DFT results

| Formula | Case | Functional | Remark | Result |
|---|---|---|---|---|
| substrate-free Hf<sub>0.5</sub>Zr<sub>0.5</sub>O<sub>2</sub> film 10 cation layers thick, cut parallel to the (-111) plane of the monoclinic P21/c crystal | Hf and Zr in alternate planes, bare | one-shot HSE06 on r²SCAN+rVV10 orbitals and geometries | not checked against measurements; the k-mesh can miss a band edge | ionisation energy (face with the higher vacuum level) 7.59 eV; ionisation energy (face with the lower vacuum level) 7.54 eV; electron affinity (face with the higher vacuum level) 2.51 eV; electron affinity (face with the lower vacuum level) 2.46 eV; calculated band gap (counting any surface states) 5.08 eV |
| zircon-type HfSiO<sub>4</sub> | P<sub>O</sub> | DD-RSH-CAM | a further charge may be stable; this method missed its lab check | highest stable charge 5 e; lowest stable charge -1 e |